{"compound": "removal of NiPr2 from gaseous ZnH(NiPr2) to leave ZnH", "method": "r²SCAN-D4//ωB97X-D3(BJ)", "remark": "not checked against measurements", "bond dissociation energy (BDE) at 0 K [eV]": 2.90}
{"compound": "the gas-phase dissociation AsO2Cl → AsOCl + O", "method": "B2GP-PLYP-D3(BJ)//ωB97X-D3(BJ)", "remark": "not checked against measurements", "bond dissociation energy (BDE) at 0 K [eV]": 2.76}
{"compound": "gas-phase dissociation GeF(dmamp) → Ge(dmamp) + F", "system": "dmamp: 1-dimethylamino-2-methyl-2-propoxo", "method": "r²SCAN-D4//ωB97X-D3(BJ)", "remark": "not checked against measurements", "bond dissociation energy (BDE) at 0 K [eV]": 5.70}
{"compound": "gas-phase dissociation Ga(iPr) → Ga + iPr", "method": "r²SCAN-D4//ωB97X-D3(BJ)", "remark": "not checked against measurements", "bond dissociation energy (BDE) at 0 K [eV]": 2.01}
{"compound": "gas-phase dissociation MoO(Me-amd) → Mo(Me-amd) + O", "system": "Me-amd: N,N'-dimethylacetamidinato", "method": "PBE0-D3(BJ)//ωB97X-D3(BJ)", "remark": "not checked against measurements", "bond dissociation energy (BDE) at 0 K [eV]": 6.97}
{"compound": "gas-phase dissociation BMe3 → BMe2 + CH3", "method": "r²SCAN-D4//ωB97X-D3(BJ)", "remark": "not checked against measurements", "bond dissociation energy (BDE) at 0 K [eV]": 4.07}
{"compound": "gas-phase dissociation BMe(NEtMe) → BMe + NEtMe", "method": "CCSD(T)//ωB97X-D3(BJ)", "remark": "not checked against measurements", "bond dissociation energy (BDE) at 0 K [eV]": 4.03}
{"compound": "the gas-phase dissociation SiCl2(NH3) → SiCl(NH3) + Cl", "method": "CCSD(T)//ωB97X-D3(BJ)", "remark": "not checked against measurements", "bond dissociation energy (BDE) at 0 K [eV]": 4.43}